When CdS (P63mc) is measured, the electron affinity is 4.5 eV. We ran PBE+D3 on wurtzite CdS(11-20) [P6$_{3}$mc] (10.5 Å slab) and found that its electron affinity is 4.34 eV.
When La$_{3}$LuO$_{6}$(11-20) [P3m1] (3.9 Å slab) is calculated with GGA-PBE, the electron affinity is 1.53 eV.
We ran SCAN on ordered Ga$_{0.2}$Al$_{0.8}$P(11-20) [R3m] (7.8 Å slab) and found that its electron affinity is 4.29 eV.
Experiment gives PbS (Fm-3m) an electron affinity of 4.6 eV (300 K). We ran LDA on the (110) surface of galena (PbS) [Fm-3m] (12.5 Å film) and found that its electron affinity is 3.81 eV.
When scheelite-type CaZnF$_{4}$(001) (5.5 Å slab) is calculated with HSE06@PBE, the electron affinity is 2.64 eV.
When ZnSnAsSb(11-20) [R3m] (8.5 Å slab) is calculated with r²SCAN, the electron affinity is 4.42 eV.
When ordered Ge$_{0.25}$Si$_{0.75}$(11-20) [R3m] (5.8 Å thick hydrogen-passivated film) is calculated with GGA-PBEsol, the electron affinity is 3.37 eV.
We ran LDA on a 2D form of ordered InSe$_{0.5}$S$_{0.5}$ [P-3m1] (N = 2 layers) and found that its electron affinity is 4.69 eV.